Simulation summary

monoclinic ZrO₂ (space group P2₁/c), Cl–O defect pair (Cl_{O}–Oᵢ), charge -2, spin 1/2, on the O site with 3 Zr at a mean 2.09 Å, about C1 symmetry, nucleus: Zr with 7 O at 2.05 to 2.21 Å, 3.38 Å from the atom with the most spin | HSE (remark: hardly checked against measurements for such a metal; much of the isotropic part may be the PAW potential's error; the isotropic part is numerically unsure by about 3 MHz; the orbital term is left out, and may be large; the isotropic part lacks core polarization) | isotropic hyperfine parameter a for zirconium-91 -5.72 MHz